Computed values

crystal	symmetry	theory	density [g/cc]	ΔE vs. competing phases [meV per atom]	E_coh per atom [eV atom⁻¹]	density of states at the Fermi level [per eV per atom]
Zr2NbTl intermetallic	Fm-3m	PBE	9.27	137	5.29	1.00